Computed values

DFT-LDA predicts that GaAgPt2 (space group I4/mmm) (remark: doubtful: it includes the strain energy of another functional's geometry) has a formation energy from the elements of -0.33 eV/atom.
DFT (PBEsol) gives CdNa2Se2 (space group P3m1) a formation energy from the elements of -0.84 eV/atom.
DFT (r2SCAN) predicts that TiTaNbRu3 (space group P3m1) has a formation energy from the elements of -0.47 eV/atom.
DFT (PBEsol) predicts that CuIr3Sr2 (space group R-3m) has a formation energy from the elements of -0.17 eV/atom.
PET-MAD-S 1.6 (machine-learned potential) gives In3AlP4 (space group R3m) a formation energy from the elements of -0.44 eV/atom.
vdW-DF-C09 gives Ti2Pt2PbSi (space group P-4m2) (remark: doubtful: it includes the strain energy of another functional's geometry) a formation energy from the elements of -0.65 eV/atom.
PET-MAD-S 1.6 (machine-learned potential) predicts that Ca6Cu2AuBi3 (space group Immm) has a formation energy from the elements of -0.64 eV/atom.
DFT (r2SCAN) predicts that Y2Sc3N5 (space group Immm) has a formation energy from the elements of -2.09 eV/atom.
PET-MAD-S 1.6 (machine-learned potential) predicts that SnAuAg (space group F-43m) has a formation energy from the elements of -0.02 eV/atom.
hybrid DFT (HSE06) predicts that GaCdAsS (space group R3m) has a formation energy from the elements of -0.60 eV/atom.
OFR2 gives Ag2Mn (space group P4/nmm) (remark: not the ground state) a formation energy from the elements of 0.15 eV/atom.
optB86b-vdW gives AlTi2C MAX phase a formation energy from the elements of -0.77 eV/atom.
SG4 predicts that V3Zr3N4 (space group R32) has a formation energy from the elements of -1.24 eV/atom.
PET-OMAD-S (machine-learned potential) predicts that Al2InScN4 (space group R-3m) has a formation energy from the elements of -1.08 eV/atom.
hybrid DFT (HSE06) gives Sr3CaS3O (space group P4/mmm) a formation energy from the elements of -2.26 eV/atom.
rMS-RPBEl gives magnesium gallium oxide (MgGa2O4) (space group Cmcm) (remark: doubtful: it includes the strain energy of another functional's geometry) a formation energy from the elements of -1.88 eV/atom.
DFT-LDA predicts that Sr3Ga2SnPb (space group Imm2) (remark: doubtful: it includes the strain energy of another functional's geometry) has a formation energy from the elements of -0.61 eV/atom.
WC predicts that TaSrNO2 (space group P4mm) has a formation energy from the elements of -2.44 eV/atom.
r2SCAN+rVV10 gives Ba2ZrTiO6 (space group Fm-3m) a formation energy from the elements of -3.62 eV/atom.
DFT-LDA gives ZrHfC2 (space group Pmmn) (remark: doubtful: it includes the strain energy of another functional's geometry) a formation energy from the elements of -1.02 eV/atom.
DFT (r2SCAN) predicts that Zn4MgO5 (space group I4/mmm) has a formation energy from the elements of -1.82 eV/atom.
hybrid DFT (HSE06) predicts that VCo3Zn2 (space group P4/mmm) has a formation energy from the elements of 0.21 eV/atom.
DFT (PBEsol) gives Mg4STe3 (space group Amm2) a formation energy from the elements of -0.93 eV/atom.
DFT-LDA predicts that TiSe2I2 (space group C2/m) (remark: doubtful: it includes the strain energy of another functional's geometry) has a formation energy from the elements of -0.92 eV/atom.
hybrid DFT (HSE06) predicts that NaRhSe2 (space group P-3m1) (remark: doubtful: it includes the strain energy of another functional's geometry) has a formation energy from the elements of -0.92 eV/atom.
rev-vdW-DF2 gives Sc3In3Sn2GeAl3 (space group P-1) (remark: doubtful: it includes the strain energy of another functional's geometry) a formation energy from the elements of -0.30 eV/atom.
PET-MAD-S 1.6 (machine-learned potential) predicts that AuK3I2 (space group I4/mmm) has a formation energy from the elements of -1.29 eV/atom.
PET-OMAD-S (machine-learned potential) predicts that Ti2RhZn (space group Fm-3m) has a formation energy from the elements of -0.42 eV/atom.
DFT (r2SCAN) gives InZrSc2 (space group Pmm2) a formation energy from the elements of -0.27 eV/atom.
hybrid DFT (HSE06) gives NiHfSi4 (space group R-3m) (remark: doubtful: it includes the strain energy of another functional's geometry) a formation energy from the elements of -0.36 eV/atom.
WC predicts that Rh3BaGe2 (space group P6/mmm) (remark: doubtful: it includes the strain energy of another functional's geometry) has a formation energy from the elements of -0.68 eV/atom.
PET-OMat-S (machine-learned potential) predicts that Ru2SiGe3 (space group P3m1) has a formation energy from the elements of 0.16 eV/atom.